Within rev-vdW-DF2, B substituting for Ga in In3GaAl2N6 in R3 (1 in 4) (remark: doubtful: it includes the strain energy of another functional's geometry) is found to have a ΔE_sub of 1.46 eV.
Hf substituting for Nb in Sc2NbSi2 in P4/mbm (1 in 6) was studied in PET-OMat-S (machine-learned potential), where its ΔE_sub equals -0.05 eV.